Calculated properties

## Al8Si (I4/mmm)
GGA-PBEsol results
ΔH_f: 0.03 eV per atom

## B2 NiMn, +4.5% uniaxial deformation along [111], cell otherwise fixed
r2SCAN+rVV10 results
magnetic moment: 2.43 μB per atom

## CuAlSn2O6 (R3)
DFT-LDA results
softest optical mode frequency at q = 0 (negative if unstable): 95.22 cm⁻¹

## Ge4Se2STe (Cmmm)
r²SCAN results
mass per unit volume: 5.588 g/cc
average nearest-neighbour interatomic distance: 2.779 Å
cell length a: 7.982 Å
cell parameter along the b axis: 11.30 Å
length of lattice vector c: 4.005 Å
avg. NN distance at the Ge site (6 neighbors): 2.829 Å